According to DFT-PBE, a neutral vacant Pt site (Va(Pt)) in L1₁-ordered PtCu (32-site supercell) has an average outward breathing displacement of the defect's nearest neighbours of -0.051 Å and a maximum host-atom displacement of 0.060 Å.

According to DFT-r2SCAN, a neutral vacant N site (Va(N)) (site 3 of 4) in orthorhombic TiNb7N8 in Pmm2, no. 25 (32-site supercell) has an average outward breathing displacement of the defect's nearest neighbours of 0.003 Å and a maximum host-atom displacement of 0.037 Å.

According to DFT-PBE, a neutral Li vacancy (14-fold site) in LiH2N in C2 (32-atom cell) has an average outward breathing displacement of the defect's nearest neighbours of -0.108 Å and a maximum host-atom displacement of 0.538 Å.

At the DFT-PBE level, a neutral vacant Al site (Va(Al)) in B3 aluminium phosphide (32-site supercell) shows an average outward breathing displacement of the defect's nearest neighbours of -0.030 Å and a maximum host-atom displacement of 0.030 Å.